At the PBEsol level, Ag₄CoCuSn₂ (Pm) (1/1 SL) shows a theoretical density of 9.911 g/cm^3, an average nearest-neighbor distance of 2.666 Å, an a of 5.321 Å, a unit cell dimension b of 4.463 Å, a lattice constant c of 5.583 Å and a β angle of the conventional unit cell of 90.47 deg.